Computed values

Calculations on Nb 4-atom cluster supported on TiN(111) with a complete O layer occupying the next layer of N sites (unreacted with the surface) with r2SCAN+rVV10 (remark: this method missed its lab check; rests on an intact structure that is metastable against reacting with the surface; an idealized termination; the flat form isn't level) yield a flat-lying to heaped or upright conversion energy of -0.80 eV.
With r2SCAN+rVV10, we obtain for a 6-atom Mn cluster on a free monolayer of MoS2, with one top S in 16 missing (unreacted with the surface) (remark: this method missed its lab check; the program warned about an electronic state; its magnetic state differs between methods; the flat form isn't level) a flat-lying to heaped or upright conversion energy of -0.60 eV.